We ran r2SCAN-D4/SMD//B3LYP-D4 with no outer waters on the aqueous conversion of [In(H3SiO4)2(H2O)5]⁺ (pentagonal bipyramidal, singlet, ligand bound by 2 O, protonated at O ×6) to [In(H3SiO4)2(H2O)4]⁺ (octahedral, singlet, ligand bound by 2 O, protonated at O ×6) (balanced by liquid water; ligand, in any protonation state: silicate) (remark: not checked against measurements) and found that its standard Gibbs energy change (ΔG°, 25 °C) is -19.5 kJ/mol.